Computed values

With r2SCAN50, we obtain for SnCd2Se4 [I-42m] a computed electronic band gap of 4.26 eV.
With PBEsol, we obtain for FeLaF6 [Fm-3m] (under biaxial strain of +1.6% in the (110) plane) a V/N of 19.5 Å3/atom.
Calculations on spinel Ni2GeO4 ((001) biaxial strain, ε∥ = +2%, ε⊥ = 0) with PBEsol yield a minimum optical phonon frequency ω_min at the Γ point (imaginary modes negative) of 148.6 cm-1.
With BLYP, we obtain for ZnPdYGe2 [I-4m2] a DOS within ~0.2 eV of EF of 0.213 states/eV per atom.
With PBEsol, we obtain for zinc-blende CdSe [F-43m] (-2.4% uniaxial strain along [111], other dimensions held) an energy relative to the unstrained structure of 4.761 meV atom⁻¹ and a uniaxial stress (tension positive) of -2.001 GPa.
With HISS, we obtain for Sr3Ti2SnO9 [P-3m1] a computed electronic band gap of 4.96 eV.
Calculations on AlInS3 [R3c] with PBEsol yield an elastic modulus C13 of 52.05 GPa, an elastic modulus C33 of 137.6 GPa, an elastic modulus C44 of 34.27 GPa, a VRH Poisson's ratio of 0.306, a longitudinal sound velocity vl (polycrystalline) of 5.856 km s⁻¹ and a polycrystalline shear wave velocity of 3.097 km s⁻¹.
With PBEsol, we obtain for β-cristobalite AlPO4 [F-43m] (remark: without LO-TO splitting) a highest optical phonon frequency at Γ of 1166 cm-1.
With r²SCAN, we obtain for CdLa3O [Pm-3m] a V/N of 26.3 Å3/atom.
Calculations on Ni2Al [I4/mmm] (on the lattice of Pt2Al) with PBEsol yield a computed electronic band gap of 0.00 eV.
With LDA, we obtain for WTaSe2Te2 [P-6m2] a DOS within ~0.2 eV of EF of 0.748 states/eV per atom.
Calculations on CdPt2CaSr [Imm2] with PET-MAD-S 1.6 (machine-learned potential) yield a V/N of 23.6 Å3/atom.
With PET-OMAD-S (machine-learned potential), we obtain for RbNaAg2Se2 [P-3m1] a minimum optical phonon frequency ω_min at the Γ point (imaginary modes negative) of 46.62 cm-1.
With PET-OMat-S (machine-learned potential), we obtain for Ga3Ba2Si [P6/mmm] (under biaxial strain of -2% in the (11-20) plane) a V/N of 27.5 Å3/atom.
Calculations on Mg4Se3O [P-43m] with HSE06 (remark: without LO-TO splitting) yield a highest optical phonon frequency at Γ of 408 cm-1.
With GAM, we obtain for Tl2MgCaCl6 [R-3] an electron effective mass m* of 0.60 m0.